Calculated properties

## Al3InP4 [P-43m, cubic], Pd on the Al site, alloy with an ordered atomic arrangement
HSE06 results
distance between Pd and its nearest neighbor P in the -2 charge state: 2.38 Å
magnitude of the Pd displacement from its lattice site for defect charge -2: 0.01 Å